* hexagonal Au2Ta12N11 (P63/mmc): r2SCAN meta-GGA surface energy of the most stable facet and termination in the N-rich limit 0.68 J/m², work function Φ for the most stable facet and termination at the N-rich limit 4.69 eV
* tetragonal Rb2CaSiO4 (I-4): HSE06 hybrid DFT formation energy per atom -2.50 eV per atom
* Fe3Rh4Al (Im-3m): r2SCAN meta-GGA average volume per atom 13.4 Å^3/atom
* La7In3O2 (Cmmm): r2SCAN meta-GGA theoretical electronic band gap 0.00 eV